Calculated properties

tetragonal RbKMgGeO4 in I-4, No. 82; r2SCAN meta-GGA; relative permittivity εr (electronic contribution, averaged over directions): 2.694; polarization-averaged long-wavelength refractive index: 1.641; Δn (ne − no): -0.013